tetragonal MgInSnBi [P4mm] by SevenNet-l3i5 (machine-learned potential) => lowest optical phonon at the zone centre (negative if imaginary) 18.00 cm⁻¹